DFT results

We ran rev-vdW-DF2 on adsorbed CHOH on Al-terminated Al3Ta(110) (remark: this method missed its lab check) and found that its E_f [CH4(g)/H2O(g)/H2(g) reference] is 1.77 eV. We ran r2SCAN+rVV10 on the reaction [C2H3O2]* + HfCl4 → Cl* + [C2H3O2]HfCl3* at a full inhibitor layer of acetic acid (bound by AcOH + OH* → C2H3O2* + H2O; 3.9 per nm²), less one molecule per cell, on non-crystalline Ta2O5 with 4.7 surface OH groups per square nanometer (simulation cell cross-section 1.27 nm²) (remark: not checked against measurements; in the adsorbed product the ligand only bridges to the surface; one patch of a glass that a learned potential made; the slab has a lower form) and found that its final-state energy with products adsorbed, relative to reactants at infinite separation is -2.06 eV. When a V_O complex with 2 N replacing 2 neighboring O, near the a-Al2O3/a-InGaZnO4 interface (0.4 Å into the a-Al2O3 from interface 2) is calculated with TASK (remark: one site in one model; a metastable level in HSE06; the defect moves or rebonds away from this site; includes a wider rearrangement of the stack; the same calculation in HSE06 missed its lab check), the (+1/0) charge transition level above the a-InGaZnO4 VBM is 1.81 eV. When the gas-phase reaction AlH2Cl → AlHCl + H is calculated with a collision-limit estimate on CCSD(T)//PBE0-D3(BJ) with Lindemann falloff (remark: not checked against measurements), the log10 of the upper-bound first-order rate constant (s⁻¹) at 300 °C under 100 Pa of N2 is -19.8. We ran DD-RSH-CAM on the Sc_La defect in hexagonal La2O3 (remark: less sure for a partly filled d or f shell; r2SCAN misplaces the host's 4f levels; the carriers may be the host's own; a charge may not be stable; the host's gap may be too wide) and found that its (0/2+) CTL above the VBM is 1.78 eV and its (0/2+) CTL below the CBM is 4.50 eV. When the reaction MoCl5 → MoCl4* + Cl* (dissociative adsorption) on Ti(0001) clean surface (periodic surface cell, 1.19 nm²) is calculated with rev-vdW-DF2//r2SCAN+rVV10 (remark: not checked against measurements; its electronic state is in doubt; r2SCAN+rVV10's magnetism here may be an artefact), the binding energy before reaction (negative if bound) is -8.93 eV and the ΔE_rxn from the separated reactants to the product is -10.77 eV. When HfCp(NMe2)3 adsorbed on α-quartz SiO2(0001) with 9.7 geminal silanols per nm² (coverage 0.70 per nm², reacted: HfC11H25N3 (with H2 from the surface, on O)) is calculated with ωB97M-V//r2SCAN+rVV10 (remark: the same calculation in r2SCAN+rVV10 missed its lab check; other products may be lower), the energy of reactive adsorption from the gas phase, negative for exothermic adsorption is -2.26 eV. As measured, Ti2TlC (P63/mmc) has a = 3.158, c = 13.98 Å (Cr2AlC type (H-phase)). We ran r2SCAN meta-GGA on Ti2TlC MAX phase and found that its unit cell dimension a is 3.161 Å and its c lattice constant is 14.114 Å. When Sn on Ga's site next to a vacancy of Ga in wurtzite GaN (P63mc) (net spin 1 μB at charge -1 and 0 μB at charge -2) is calculated with r2SCAN meta-GGA (remark: such values missed their lab check), the emission FWHM at 0 K for hole capture in charge state -2 is 0.31 eV. When an ordered alloy with Cd on 1 of 8 Al sites in AlN (P63mc) (wurtzite structure, neutral Al7CdN8 cell of symmetry P3m1, in tension along [0001], other stresses relaxed) is calculated with r2SCAN meta-GGA, the ΔV/V0 at 13.8% tensile strain is 9.5 %. When interstitial F in amorphous In-Ga-Zn oxide (In:Ga:Zn = 3:2:1) (at a site where it rests at charge -1 as a fluoride ion, with F bonded to In at 2.05 Å, Zn at 2.12 Å, Fermi level at the conduction band minimum, against ½F2) is calculated with DD-PBE0 (remark: a learned potential made the glass; not checked against measurements; one site in one model), the energy required to form the defect in charge state -1 is -3.03 eV. When the reaction [C4H10O3P]* + Mo(PhEt)2 → [C4H10O3P]Mo(PhEt)* + PhEt (Mo(PhEt)2 = bis(ethylbenzene)molybdenum) at a full inhibitor layer of butylphosphonic acid (bound by BuPO3H2 + OH* → PC4H10O3* + H2O; 5.4 per nm²), less one molecule per cell, on amorphous Al2O3 with 7.2 OH per nm² (1.11 nm² cell) is calculated with r2SCAN+rVV10 (remark: not checked against measurements; one patch of a glass that a learned potential made; the reference layer relaxed to a lower form; the separated products may be too high; the slab has a lower form), the ΔEr for non-interacting reactants going to non-interacting products is 2.14 eV. When an O atom (bonded to 3 Ga and 1 Zn at 1.91 to 2.12 Å) in amorphous InGaZnO4 cooled from the melt at 270 K/ps (melt-quench model no. 8, without defects) is calculated with r2SCAN meta-GGA (remark: such values missed their lab check; a learned potential made the glass), the NQCC C_Q for ¹⁷O is -3.24 MHz and the η (EFG) is 0.15. We ran r2SCAN+rVV10 on HCHO adsorbed on bare Ge(100), with buckled dimers (p(2×2)) (coverage 0.78 per nm², intact) and found that its shortest interfacial C-Ge bond, adsorbate C to substrate Ge is 2.05 Å, its shortest interfacial O-Ge bond, adsorbate O to substrate Ge is 1.84 Å, its largest adsorption-induced change in C-O bond length is 0.225 Å and its largest adsorption-induced change in C-H bond length is -0.016 Å. When tricarbonyl(trimethylenemethane)ruthenium adsorbed on bare Mo(110) surface (simulation cell cross-section 1.12 nm²) is calculated with optB88-vdW//r2SCAN+rVV10 (remark: not checked against measurements; the adsorbed molecule has a nearly broken bond), the ΔE_ads for the molecularly adsorbed state (negative = stable) is -4.86 eV. When an O atom (bonded to 3 Al at 1.75 to 1.97 Å; 2.4 Å from the defect's centre; 2.4 Å into the amorphous Al2O3 from the interface) at interstitial H (charge -1; 2.3 Å into the amorphous Al2O3 from the interface) in a stack of orthorhombic Hf0.5Zr0.5O2(100) on amorphous Al2O3 is calculated with PBEsol ΔSCF on HSE06 geometries (remark: atoms' shifts narrowly missed their lab check; one small model of the interface; the alloy is an ordered stand-in; includes a wider rearrangement of the stack; atoms move off their sites; includes this model's interface dipole), the core-level O 1s binding-energy shift (relative to the mean line inside the orthorhombic Hf0.5Zr0.5O2 without the defect) is -0.52 eV, the initial-state part of the O 1s shift (relative to the mean line inside the orthorhombic Hf0.5Zr0.5O2 without the defect) is -1.37 eV and the final-state relaxation contribution to the O 1s binding energy shift relative to the average for atoms inside pristine orthorhombic Hf0.5Zr0.5O2 is 0.85 eV.